Computed values

Q: What does SevenNet-0 (machine-learned potential) give for Hf2Si2PI (space group P4mm) (remark: doubtful: it relaxed to a cell whose proportions differ from the given one's by over 8%)?
A: The ΔH_f is -0.71 eV/atom.

Task: estimate the MACE-MPA-0 (machine-learned potential) result for NbCrN2 (space group P-6m2) (remark: not the ground state).
Answer: ΔH_f -0.61 eV/atom